{"formula": "Sc4SeS2(10-14) surface", "sg": "R-3m, no. 166", "xc": "r2SCAN", "vacuum work function [eV]": 2.67}
{"formula": "LuBi2Cu3O3Se3(302) surface", "sg": "Pmmn, no. 59", "xc": "r2SCAN", "vacuum work function [eV]": 3.76}